First-principles data

Task: estimate the DFT-r2SCAN result for Ca2Ir12P7 [No. 147].
Answer: ε″ (interband, 0.5 eV) 38, ε″ (interband, 0.75 eV) 22, ε″ (interband, 1 eV) 22, ε″ (interband, 1.25 eV) 25, ε″ (interband, 1.5 eV) 19 and ε″ (interband, 2 eV) 18

Task: estimate the DFT-r2SCAN result for Sc3Rh2Zn [No. 123].
Answer: ε″ (interband, 0.5 eV) 55, ε″ (interband, 0.75 eV) 23, ε″ (interband, 1 eV) 30, ε″ (interband, 1.25 eV) 27, ε″ (interband, 1.5 eV) 18 and ε″ (interband, 2 eV) 12